Simulation summary

1. C dangling bond back-bonded to three Si atoms near the SiO2/4H-SiC(1-100) interface, 0.4 Å into the 4H-SiC from interface 1: DFT-HSE06 (remark: one site in one model; one charge is only metastable; this method failed its lab check) defect level (+1/0) above EV of 4H-SiC -0.35 eV, +1/0 defect level measured down from the conduction-band bottom of 4H-SiC 3.49 eV, defect level (+1/0) above EV of a-SiO2 1.80 eV, E_CBM(a-SiO2) − ε(+1/0) 5.67 eV